At the PET-MAD-S 1.6 (machine-learned potential) level, ordered Hf1.5Zr0.5CSn (P3m1) shows a lowest optical-branch frequency at the BZ center (negative for an imaginary mode) of 55.15 cm^-1.
According to PBEsol, the BaAg5Zn2 (010) surface (Immm) (slab thickness = 3.8 Å) (remark: doubtful) has a WF of 3.97 eV.
At the PET-OMat-S (machine-learned potential) level, TaAuAl (P4/nmm) (remark: without LO-TO splitting) shows a highest optical phonon frequency at Γ of 255 cm^-1.
At the HISS level, ZnGeO3 (Pnma) shows a calculated largest energy gap near the Fermi level of 5.113 eV and a calculated occupied-unoccupied gap of 5.113 eV.
At the HISS level, the Y4Ag2ZnAl (10-10) surface (R-3m) (slab thickness = 7.3 Å) shows a near-Fermi-level density of states (DOS, window half-width ≈ 0.2 eV) of 0.687 states/eV per atom.
According to PBEsol, a neutral S-on-C antisite defect (S_C) (next to 6 Zr) in HfZrCS (P-3m1) (32-atom cell, chemical potentials of the pure elements) has a formation energy E_f of 0.14 eV.
According to r2SCAN+rVV10, Si substituting for C in a sheet of CoC4N2H4Cl2 (1 in 8) (remark: doubtful) has an E_vac − E_VBM of 5.28 eV.
According to r²SCAN, Rh21NiPt2 (Immm) has a net magnetic moment μ of 0.16 Bohr magnetons per atom.
At the r²SCAN level, As substituting for Si (site 1 of 4) in Ge3Si (P3m1) (1 in 12) (remark: doubtful) shows a M_tot per cell of 0.250 μ_B and a max. atomic spin moment m_s of 0.023 μ_B.
At the HSE12 level, the (110) surface of Zr5TiZn4 (P4/mmm) (9.2 Å film) shows a near-Fermi-level density of states (DOS, window half-width ≈ 0.2 eV) of 0.464 states/eV per atom.
According to rVV10, Ga substituting for Pt (site 1 of 2) in SnPt3Se8 (C2/m) (1 in 6) (remark: doubtful: it relaxed to a cell whose proportions differ from the given one's by over 8%) has a near-Fermi-level density of states (DOS, window half-width ≈ 0.4 eV) of 0.245 states/eV per atom.
According to r2SCANh, Ga incorporated on the In sublattice (Ga_In) in Mg2AgInSe4 (I-42m) (1-in-5 replacement) has a calculated largest energy gap near the Fermi level of 2.404 eV and a calculated occupied-unoccupied gap of 2.404 eV.
At the PBEsol level, In5NP4 (R3m) shows a formation energy per atom of -0.06 eV per atom.
At the PBEsol level, a neutral vacant Ga site (Va_Ga) in ordered Al0.75Ga0.25Sb0.75As0.25 (R3m) (32-atom cell, chemical potentials of the pure elements) shows a formation energy E_f of 2.55 eV.
According to r²SCAN, a neutral Ge interstitial in Co3NiGe8 (C2) (36-atom cell, from the pure elements) has a formation energy E_f of 3.12 eV.
According to r2SCAN+D3(BJ)-ATM+SOC, Nb incorporated on the Te sublattice (Nb_Te) in AuCuTeSe3 (P21/m) (1-in-4 replacement) (remark: doubtful: it includes the strain energy of another functional's geometry) has an energy of substitution of 1.83 eV.
According to LDA, the NbRu2Fe (110) surface (P4/mmm) (slab thickness = 4.4 Å) has a net magnetic moment μ of 0.79 Bohr magnetons per atom.
According to PBEsol, Ti6Ru5Ir (Immm) (remark: doubtful: it relaxed to a cell whose proportions differ from the given one's by over 8%) has a near-Fermi-level density of states (DOS, window half-width ≈ 0.4 eV) of 0.484 states/eV per atom.
At the v2-sregTM level, the TiPdGe (10-10) surface (P63mc) (slab thickness = 10.9 Å) shows a WF of 4.76 eV.
At the BEEF-vdW level, Sn incorporated on the Ga sublattice (Sn_Ga) (4-fold site) in Ca2AgGa3Ge4 (C222) (1-in-9 replacement) shows a near-Fermi-level density of states (DOS, window half-width ≈ 0.4 eV) of 0.318 states/eV per atom.
According to MS-B86bl, a sheet of HfPtS4 (C2/m) (2 ML) has an E_vac − E_VBM of 6.06 eV.
At the LDA level, VO3 (C2/m) shows a max. atomic spin moment m_s of 0.968 μ_B.
According to r²SCAN, the MgYNiCu (110) surface (F-43m) (slab thickness = 11.4 Å) has a near-Fermi-level density of states (DOS, window half-width ≈ 0.2 eV) of 0.699 states/eV per atom.
At the r²SCAN level, the PtPdCu2 (110) surface (Fm-3m) (slab thickness = 10.5 Å) shows a WF of 5.23 eV.
At the PBEsol level, Y incorporated on the La sublattice (Y_La) (next to 1 Bi, 3 Sb and 2 Te) in La6BiSb3Te2 (P-1) (1-in-18 replacement) shows an energy of substitution of 0.31 eV.
At the HSE06 level, Ti incorporated on the Sc sublattice (Ti_Sc) (next to 3 As, 3 Ga and 2 Sc) in Sc10Ga3As3 (P-62m) (doped with 10% titanium) (remark: doubtful: the average over energy may be far from the value at the Fermi level itself, and can even change the other way) shows a near-Fermi-level density of states (DOS, window half-width ≈ 0.4 eV) of 0.477 states/eV per atom.
According to r²SCAN, N incorporated on the C sublattice (N_C) (site 2 of 3) in Ti6C5F (C2/m) (1-in-20 replacement) has a unit-cell parameter a of 5.359 angstrom, a b of 9.251 angstrom, a c-axis lattice parameter of 5.339 angstrom, a mean dopant–neighbour distance over the 6 closest atoms of 2.152 angstrom and a relative change in mean atomic volume of -0.262 %.
At the PBEsol level, a neutral lattice vacancy (Va_Ir) (site 1 of 2) in Ir (C2/m) (27-atom simulation cell) shows a near-Fermi-level density of states (DOS, window half-width ≈ 0.4 eV) of 1.078 states/eV per atom.
At the OFR2 level, Ge2Sn4S4TeSe (Cm) (remark: doubtful: it includes the strain energy of another functional's geometry) shows a formation energy per atom of -0.30 eV per atom.
According to MS2, Y incorporated on the La sublattice (Y_La) in LaGa2 (Cmmm) (doped with 25% yttrium and biaxially strained by -2.4% in the (11-20) plane) has a near-Fermi-level density of states (DOS, window half-width ≈ 0.4 eV) of 0.529 states/eV per atom.
According to r²SCAN, W incorporated on the Ge sublattice (W_Ge) in Ti4Co7Ge6 (Im-3m) (1-in-12 replacement) has an energy of substitution of 1.54 eV.
At the PBEsol level, the (10-10) surface of Zr2NbCN2 (P-3m1) (11.1 Å film) shows a near-Fermi-level density of states (DOS, window half-width ≈ 0.2 eV) of 0.403 states/eV per atom.